a-InGaZnO4 (6.9 OH/nm²), band of the bend of OH bonded to Ga and In (the highest in wavenumber of 4 such; one mode per cell) at the reacting site before the step O-H* + WF6 → O-WF5* + HF, cell area 1.2 nm² / rev-vdW-DF2 (remark: not checked against measurements; one small patch, and a learned potential made the glass) / integrated IR absorption intensity per cell, polarised along the surface normal: 4.8 km/mol
polar orthorhombic (Pca21) Hf0.5Zr0.5O2 with Si on 3.12% of the cation sites and Ce on 3.12% of the cation sites, stress-free, one quasi-random Hf15Zr15SiCeO64 cell, uniform polarization reversal through the tetragonal structure / HSE06 on r2SCAN+rVV10 geometries (remark: the tetragonal structure is distorted) / calculated electronic band gap (at the transition state): 4.0 eV
H2O2 adsorbed on bare GaN(10-10), coverage 1.01 per nm², intact / r2SCAN+rVV10 (remark: at best metastable, as a reacted form is lower in r2SCAN+rVV10) / shortest interfacial O-Ga bond, adsorbate O to substrate Ga: 2.05 angstrom / shortest O-H···N hydrogen bond length, from adsorbate H to acceptor N: 1.58 angstrom / largest change in O-H bond length on adsorption: 0.085 angstrom / maximum change in O–O bond length upon adsorption: 0.016 angstrom
Cl at the Σ9 (114)[1-10] symmetric tilt grain boundary in fcc Rh, 0.82 solute atoms per nm² / GGA-PBEsol (remark: the same calculation in r2SCAN missed its lab check) / minimum segregation energy over all sites, relative to the most stable bulk Rh site (negative if bound): -0.83 eV
hexagonal lanthanum oxide in P-3m1, nitrogen incorporated on the oxygen sublattice (N_O), M_tot = 0 μ_B at q = +7, M_tot = 1 μ_B at q = +6, metastable state at q = +7 / HSE (remark: it has rearranged away from the named sites; a lower electronic state was found; one charge is never the lowest (negative U); an unsure charge correction; one charge would lose its carrier to a band; such values missed their lab check) / 0 K emission peak width (FWHM) for capture of a CBM electron by the +7 charge state: 0.51 eV
perovskite-phase BaTiO3 with In occupying 1 of the Ti sites and F occupying 1 of the O sites in 8 formula units, stress-free P1 cell, most stable ordering found, pseudocubic frame with a ≤ b ≤ c, single-domain state at 0 K, strain held fixed / GGA-PBEsol (remark: the same calculation in r2SCAN+rVV10 missed its lab check; the cell is polar, so this may be a frozen ferroelectric's response) / relative permittivity εr in the a direction from the D–E chord between ±1 MV/cm: 56.5 / ΔPa at E = 1 MV/cm (stiffer polarity): 3.57 μC cm⁻² / volumetric energy density on charging to 1 MV cm⁻¹ in the dielectrically stiffer sense along a: 1.71 J/cm³ / a-axis polarisation induced by a field of 1 MV/cm in the more polarisable sense: 6.26 μC cm⁻² / energy-storage density W at E = 1 MV/cm (E ∥ a, softer sense): 3.74 J/cm³
one Se atom on free-standing pristine monolayer 1H-MoS2, at the transition state for passing through / r2SCAN+rVV10 (remark: bonds of the sheet break open; the guest pulls one of the sheet's atoms from its place) / distance to the membrane center plane: 0.00 angstrom / atoms-in-molecules (Bader) charge of the selenium atom: -0.16 e / local moment of Se in the PAW sphere: 0.00 μB / smallest separation between the guest selenium and any molybdenum atom of the host sheet: 2.33 angstrom / smallest separation between the guest selenium and any sulfur atom of the host sheet: 2.35 angstrom / maximum displacement d_max of any atom in the sheet: 0.91 angstrom
NbSi2 in P6222, free-standing 1.32 nm thick (0001) film, 6 atomic layers / PBEsol on rescaled r2SCAN geometries (remark: not checked against measurements) / per-atom excess energy E_exc vs. bulk (0 K): 0.344 eV atom⁻¹ / excess energy normalized by the nominal surface area at 0 K: 2.50 J/m2
aqueous-phase hydrolysis of the Si-Ge linkage by water in the Si(OH)3-Ge(GeH3)3 cluster representing SiGe, pure water, 3 explicit water molecules added, via the associative pathway / PBE0-D3(BJ)/SMD//B3LYP-D4 (remark: this method missed its lab check) / Gibbs energy at 25 °C of the third reaction intermediate (bond broken, new group bonded to the center) minus that of the separated reactants: 29.3 kJ mol⁻¹ / free energy of the H-transfer transition state TS4 relative to the isolated reactants at 25 °C: 34.8 kJ mol⁻¹ / Gibbs free energy change from the separated reactants to the product complex at 25 °C: -65.4 kJ mol⁻¹
6.25 cat.% Al-doped tetragonal (P42/nmc) ZrO2 with charge-compensating vacancies on 1.56% of the oxygen sites and the dopants filling consecutive cation planes perpendicular to the c axis of the polar phase, σ = 0, Zr30Al2O63 supercell / HSE06 on r2SCAN+rVV10 geometries (remark: not checked against measurements) / highest occupied energy level vs. that of the polar Pca2_1 polymorph, aligned on the anions: -0.07 eV / conduction band minimum relative to that of the polar Pca21 phase (aligned at the anions): -0.09 eV
adsorbed O2 on Ru(0001) with preadsorbed CO at 9.8 per nm², surface cell area 1.02 nm² / rev-vdW-DF2 (remark: this method missed its lab check on clean surfaces) / adsorption energy E_ads (negative = bound): -1.87 eV
titanium in place of an tantalum atom in amorphous Ta39Al14N47, avg. over sites / r²SCAN (remark: not checked against measurements; a learned potential made the glass) / substitutional formation energy referenced to bulk Ti and bulk Ta: -1.01 eV